Computed values

crystal & space group & system & method & remark & net moment [μB per atom] \\
\hline
NiO₂Zn & R3̄m, #166 & - & GGA-PBEsol & - & 0.00 \\
F₇K₂Mn₂Rb & I4/mmm, #139 & under biaxial strain of +1.5% in the (001) plane, other dimensions fixed & PBE0 & not the ground state & 0.83 \\
BiCr₂O₆Y & R3, #146 & +2.4% isotropic strain within the (0001) plane & BLYP & - & 0.60 \\
Co₆MnPt & P4/mmm, #123 & at the lattice parameters of MnFeCo₆ & LDA & doubtful & 0.03 \\
CrN₂Nb & P6̄m2, #187 & - & GGA-PBEsol & doubtful & 0.16 \\
BaFeSnTe₄ & I4̄, #82 & - & GGA-PBEsol & - & 0.57 \\
Fe₃O₆Ti & R3, #146 & - & r²SCAN & - & 1.40 \\
BaMn₇O₁₂ & Im3̄, #204 & - & PBE+U & - & 1.35 \\
ilmenite-type MnO₃Sn & - & 7.5 GPa & GGA-PBEsol & - & 0.00 \\
Na₅O₅V & C2/c, #15 & - & PBE+U & - & 0.00 \\
BrCaMnSb & Pmm2, #25 & - & GGA-PBEsol & not the ground state & 1.23 \\
Bi₂FeLaO₆ & R3, #146 & 5 GPa & LAK & - & 0.50 \\